rVV10 predicts that a nanosheet of TiSnPtS6 in Cm (layer number N = 1) has a hole effective mass (harmonic mean over directions) of 0.361 m₀. DFT-LDA gives Cu2CdSiS4 in I-42m a hole effective mass (harmonic mean over directions) of 0.464 m₀, a Voigt–Reuss–Hill shear modulus of 32.77 GPa, a Hill Young's modulus EH of 87.84 GPa, an elastic tensor component C11 of 121.9 GPa and an elastic tensor component C12 of 83.12 GPa. PBEsol+D3(BJ) gives a nanosheet of Ga2TeS in C2/m (layer number N = 1) (remark: doubtful) a hole effective mass (harmonic mean over directions) of 3.001 m₀. DFT-LDA predicts that Cu2AgInTiSe4 in P-42m has a hole effective mass (harmonic mean over directions) of 1.354 m₀. DFT-LDA predicts that a nanosheet of HfS2 (hafnium(IV) sulfide) in R-3m (layer number N = 1) has a hole effective mass (harmonic mean over directions) of 0.237 m₀. r2SCAN meta-GGA gives TiVCoAl in F-43m a hole effective mass (harmonic mean over directions) of 0.631 m₀ and a maximum spin magnetic moment on a single atom of 2.391 μB. BEEF-vdW gives Sr4Ag4Te3SBr4 in I4mm a hole effective mass (harmonic mean over directions) of 0.636 m₀. HSE12 gives a nanosheet of InRhF6 in C2/m (3-layer slab) (remark: doubtful) a hole effective mass (harmonic mean over directions) of 4.636 m₀. rev-vdW-DF2 predicts that Lu2CCl2 in R-3m (remark: doubtful) has a hole effective mass (harmonic mean over directions) of 0.921 m₀. v2-sregTM predicts that a nanosheet of AgBSe2 in P-1 (2-layer slab) has a hole effective mass (harmonic mean over directions) of 1.847 m₀. DFT (PBEsol) predicts that InGaAl2S6 in R3 has a hole effective mass (harmonic mean over directions) of 0.630 m₀, a Voigt–Reuss–Hill shear modulus of 42.67 GPa, a Hill Young's modulus EH of 111.3 GPa, a highest zone-center phonon frequency of the computed cell of 380.9 cm⁻¹, a mixing enthalpy with respect to R3c InAlS3 and R3c GaAlS3 of 3.729 meV atom⁻¹ and a Poisson's ratio (Hill) of 0.305. r2SCAN+D4 gives InGa2Al3P6 in C2 a hole effective mass (harmonic mean over directions) of 0.302 m₀. r2SCAN meta-GGA predicts that RbYTlInI6 in R3 has a hole effective mass (harmonic mean over directions) of 1.210 m₀, a Voigt–Reuss–Hill shear modulus of 2.43 GPa, a Hill Young's modulus EH of 6.82 GPa, an elastic tensor component C11 of 16.14 GPa, an elastic tensor component C12 of 13.26 GPa and an elastic tensor component C13 of 9.75 GPa. SCAN+rVV10 gives Ca2HgI4 in R-3m a hole effective mass (harmonic mean over directions) of 0.728 m₀. TASK predicts that Se3S5 in P1 (remark: doubtful) has a hole effective mass (harmonic mean over directions) of 0.356 m₀. BEEF-vdW predicts that beta-tridymite silicon(IV) oxide in P63/mmc (remark: doubtful) has a hole effective mass (harmonic mean over directions) of 1.536 m₀.